Calculated properties

[EAM (force field)] Ag2Al(001) in C2/c, 11.5 Å thick layer: surface energy γ = 0.96 J m⁻²
[TASK] cubic perovskite Cl3MnRb, neutral Mn vacancy, periodic cell with 40 atoms: net magnetic moment of the simulation cell (spin only) = 3 Bohr magnetons, highest spin moment of any atom = 4.577 Bohr magnetons